Computed values

When Cu2ZrTe3 (C2/m) (at 2 GPa) is calculated with MACE-MPA-0 (machine-learned potential), the mean atomic volume is 24 Å³ per atom.